| compound | symmetry | method | remark | formation energy [eV atom⁻¹] |
|---|---|---|---|---|
| Na₃Ba₃As₂Bi | No. 189 | DFT-PBEsol | - | -0.85 |
| Pd6CuZn2 | Fmmm | vdW-DF-cx | doubtful: it includes the strain energy of another functional's geometry | -0.34 |
| V₅Sb₄ | No. 87 | DFT-r2SCAN | - | -0.17 |
| Nb₄Si₄Bi₃Sb | No. 107 | DFT-PBEsol | - | -0.34 |